ωB97M-V without VV10//ωB97X-D3(BJ) gives gaseous PtCl2(PMe3) (name: dichloro(trimethylphosphine)platinum) a dipole moment of 6.29 D.
ωB97X-D3(BJ) predicts that gaseous Cu(CH3NC(CH2)NCH3) has a dipole moment of 0.67 D.
ωB97X-D3(BJ) predicts that gaseous Sn(OH)3Cl has a dipole moment of 1.33 D.
ωB97X-D3(BJ) predicts that gaseous RhH(hfac)(CH3)(CO) (hfac: hexafluoroacetylacetonate) (remark: a species has a lower, rearranged form) has a dipole moment of 1.79 D.
ωB97X-D3(BJ) gives gaseous Pt(CH3)3(PH2) (remark: a species has a lower, rearranged form) a dipole moment of 1.17 D.
ωB97X-V gives gaseous Mo(CH3C(O)O)Cl4 a dipole moment of 3.30 D.
ωB97X-D3(BJ) gives gaseous Hf(N(CH3)2)2(SiH3)Cp a dipole moment of 3.80 D.
ωB97X-D3(BJ) gives gaseous Ta(CH3)3(NH2)2 a dipole moment of 0.85 D.